Calculations on the Ba(Hf)–N(O) complex in monoclinic hafnium oxide in P2_1/c, No. 14 (charge state -1, 3-fold coordinated O site, C1 symmetry) with PBEsol at r2SCAN's lattice yield a N-O bond distance at the defect site of 1.493 angstrom.